The (110) face of ordered GaP0.5Sb0.5 [I-42d, tetragonal] (film thickness 12.3 Å) was studied in hybrid DFT (HSE06), where its electron affinity equals 3.87 eV.
Within GAM, the (110) face of BCdLiO3 [P-1, triclinic] (film thickness 8.8 Å) is found to have an electron affinity of 2.67 eV.
The (010) face of BrF3RbSb [P-1, triclinic] (film thickness 6.8 Å) was studied in DFT (r2SCAN), where its electron affinity equals 1.90 eV.
Within DFT (r2SCAN), the (010) face of BrClHNa [Cm, monoclinic] (film thickness 8.8 Å) is found to have an electron affinity of 1.68 eV.
Within DFT (r2SCAN), the (100) face of AlCu2InTe4 [I-4, tetragonal] (film thickness 6.1 Å) is found to have an electron affinity of 3.99 eV.
Within hybrid DFT (HSE06), the (010) face of CdN2Si [Pna21, orthorhombic] (film thickness 10.0 Å) is found to have an electron affinity of 3.58 eV.
Within rVV10, a freestanding sheet of Se2Te [R-3m, rhombohedral] (2 layers thick) is found to have an electron affinity of 5.46 eV.
Within r2SCAN+D3(BJ)-ATM+SOC, the (11-20) face of HLuTe [P-6m2, hexagonal] (film thickness 9.6 Å) is found to have an electron affinity of 3.26 eV.
Within DFT (r2SCAN), a sheet of In8Te2Se3S3 (remark: doubtful) is found to have an electron affinity of 4.15 eV.
Within DFT (LDA), a neutral chlorine monovacancy in a sheet of Cl3Co (32-atom supercell) (remark: doubtful) is found to have an electron affinity of 5.86 eV.
Within HSE12, a freestanding sheet of Cl6MgV2 [C2/m, monoclinic] (1-layer-thick film) (remark: not the ground state) is found to have an electron affinity of 1.95 eV.
Within DFT-PBEsol, the (101) surface of CsHS [I4/m] (6.0 Å film) is found to have an electron affinity of 1.17 eV.